orthorhombic NbMoSe4 [Pmma, No. 51]
functional: rSCAN
remark: doubtful: it includes the strain energy of another functional's geometry
E_form: -0.85 eV/atom

monoclinic ordered NbMo0.5W0.5S2Se2 [Pm, No. 6]
functional: rev-vdW-DF2
E_form: -0.94 eV/atom